First-principles data

m-hafnium dioxide, lanthanum at the hafnium position paired with carbon at the oxygen position (La_Hf–C_O), on O bonded to 3 Hf at 2.08 Å on average, magnetization 1 μB per cell at charge +2 and 2 μB per cell at charge +1, not the lowest-energy form at charge +2; DD-r2SCAN (remark: it has rearranged away from the named sites; one charge is never the lowest (negative U); such values missed their lab check); E_rel (q = +2, from the q = +1 geometry): 1.41 eV; Huang-Rhys parameter for charge state +2, from the relaxed geometry of charge state +1: 38; ħΩ (charge +2, +2/+1 configuration coordinate): 33 meV; E_rel (q = +1, from the q = +2 geometry): 1.55 eV; Huang-Rhys parameter for charge state +1, from the relaxed geometry of charge state +2: 42; ħΩ (charge +1, +2/+1 configuration coordinate): 33 meV
magnesium monoxide [Fm3̄m], palladium at the magnesium position (Pd_Mg), charge +1, spin 1/2, about D4h symmetry, nucleus: Mg with 6 O at 2.05 to 2.11 Å, 4.26 Å from the atom with the most spin, mean of 2 alike; r2SCAN on HSE06 geometries (remark: the isotropic part lacks core polarization); isotropic part of the ²⁵Mg hyperfine tensor: -3.95 MHz; ²⁵Mg axial hyperfine parameter b (A∥ = a + 2b): -0.58 MHz
the aqueous oxidation of the Si-Si bond of Si(SiH3)(OH)2-SiH3 (a cluster model of silicon) by HO2⁻, no further explicit waters, etchant at 1 mol/L, multistep oxidation; r2SCAN-D4/SMD//B3LYP-D4 (remark: this method missed its lab check; with so few waters the barrier may be far off); Gibbs free energy of activation ΔG‡ at 25 °C for the greatest climb from the reactants or any previously reached minimum: 31.3 kJ mol⁻¹; log10(k_Eyring/s⁻¹) per bond at 25 °C with 1 mol/L etchant: 7.3
short-circuited Mo(110)/wurtzite Al₀.₆₇Sc₀.₃₃N(0001)/Mo(110) capacitor, 8 cation planes thick, ordered alloy with zigzag chains of the rarer cation, bcc Mo strained to fit the film, abrupt single-domain model, with Nb in place of the metal of the electrode's first plane at its top interface, at the bottom electrode; RPBE on r2SCAN+rVV10 geometries (remark: the same calculation in r2SCAN+rVV10 missed its lab check; includes any change in the interface's bonding); ΔΦ_B for electrons (P away from electrode − P toward electrode): -0.39 eV
Ir(CH3NC(CH3)NCH2)(CO)2 adsorbed on Ir(111) precovered with 23.6 B per nm², 1.61 nm² surface supercell; r2SCAN+rVV10//rev-vdW-DF2 (remark: the same calculation in rev-vdW-DF2 missed its lab check on clean surfaces; the surface itself rearranges; the search may have missed a lower arrangement of the layer); formation energy relative to Ir(s), CH₄(g), NH₃(g), H₂O(g) and H₂(g): 5.24 eV; change in adsorption energy relative to the clean surface (positive = weaker binding): -1.27 eV
substrate-free film with 10 layers of cations cut parallel to (010) from a theta-phase Al₂O₃ crystal (C2/m), 3 adsorbed HF per face per 64 Å² surface unit cell, indices based on a 11.8 × 2.9 × 5.6 Å unit cell; one-shot HSE06 on r2SCAN+rVV10 orbitals and geometries (remark: not checked against measurements; sensitive to the arrangement of H); ionization energy shift with respect to the bare film (referenced to the bulk band edge, average of both faces): -0.22 eV
MgF₂(110), ligand transfer F* + SiCl3(CH3) → Cl* + SiFCl2(CH3), which hands Cl to a top Mg atom (originally bonded to 5 F), surface unit cell of 1.58 nm²; rev-vdW-DF2//r2SCAN+rVV10 (remark: not checked against measurements; the ligand ends on another atom); reaction energy ΔE = E(separated products) − E(separated reactants): -0.05 eV; desorption energy of the product molecule: 0.37 eV
(100)-oriented Si slab with a 2×1 reconstruction and every dimer atom singly terminated by H, one impact of a neutral 50 eV Ar atom, incident at 55° from the normal, on a line that passes 1.74 Å from H 1.4 Å above the top and 0.54 Å from H 1.4 Å above the top, slab at 0 K, at the moment of the greatest force on the projectile; PBEsol on r2SCAN geometries (remark: not checked against measurements; one trajectory, not a mean); E_pot relative to the resting slab plus the isolated projectile: 10.55 eV